First-principles data

We ran DFT-r2SCAN on lutetium zinc cadmium silicide (Lu₆Zn₄CdSi) (space group Cmmm) (same cell size and shape as Sc₆Zn₄CdSi) and found that its calculated E_g is 0.00 eV.
When lithium osmium bromide (LiOsBr₆) (space group R3̄m) (under 1 GPa pressure) is calculated with DFT-HSE06, the magnetization M is 0.38 μB/atom.
When SrAg2IrF8 (space group P2/m) (on the lattice of BaAg2IrF8) is calculated with DFT (LDA), the electronic DOS in a window of about ±0.4 eV centered on the Fermi energy is 0.573 states/eV per atom.
When the Hf-Cr-Ru-Al compound HfCrRuAl (space group F4̄3m) (+2.4% (111) biaxial strain) is calculated with SevenNet-0 (machine-learned potential), the V/N is 15.4 A^3/atom.
We ran rVV10 on C₁₀H₁₂P₂O₄ (space group P1̄) and found that its electron effective mass m* is 1.63 m0.
When Ni2AgPb (space group P4/mmm) is calculated with DFT (LDA), the V/N is 14.4 A^3/atom.
When Cs2Hg2S3 (space group C2/m) is calculated with DFT-HSE06, the mean distance between the S site and its first-shell neighbors is 2.631 angstrom.
When phosphorus trifluoride (space group Ama2) is calculated with PBEsol+D3, the electron effective mass m* is 1.72 m0.
When rubidium rhodium sulfide (RbRhS₂) (space group R3m) is calculated with PET-OMAD-S (machine-learned potential), the V/N is 20.5 A^3/atom.
When sodium lithium tantalum oxide (NaLiTa₂O₆) (space group R3) (ordered, space group R3, 46% unlike pairs) is calculated with RPA@r2SCAN, the energy relative to the R3 ordering with 100% unlike pairs is 35.67 meV/atom.
When the Zr-Pd-Pt-Tl compound ZrPdPtTl (space group F4̄3m) is calculated with DFT-r2SCAN, the ΔH_f is -0.61 eV/atom.
When calcium gallium phosphide (Ca₅Ga₂P₄) (space group Cmce) is calculated with DFT-r2SCAN, the ΔH_f is -0.98 eV/atom.